Simulation summary

Compound & Space group & Theory & Remark & Magnetic moment per atom [μB/atom] \\
\hline
monoclinic HeSc2Hf3N6 & C2/m & r²SCAN & - & 0.0 \\
triclinic PdTi16V7O40 & P-1 & HSE06 & the magnetic order is undecided & 0.1 \\
rhombohedral ErPt6Ga3 & R-3c & r²SCAN & 4f moments left out & 0.0 \\
orthorhombic Pr2ThS5 & Pnma & r2SCAN+rVV10 & 4f moments left out & 0.0 \\
LiYMo6S8 & P-1 & r2SCAN+rVV10 & - & 0.0 \\
X2-yttrium orthosilicate & C2/c & r²SCAN & - & 0.0 \\
rhombohedral TaW4 & R-3m & r²SCAN & - & 0.0 \\
Pb2Sc4Ta3N6 & R3m & r²SCAN & - & 0.0 \\